DFT results

compound	case	functional	remark	IAO partial charge on In in the ground state [e]
all-amorphous HfO2-on-In3GaZn2O8 stack	In atom (bonded to 1 H at 1.83 Å and 4 O at 2.02 to 2.19 Å; bonded to the added H; 1.3 Å into the amorphous In3GaZn2O8 from the interface) at an O vacancy with added 2 H (charge +2; 1.3 Å into the amorphous In3GaZn2O8 from the interface) in a stack	HSE06	one small model of the interface	1.10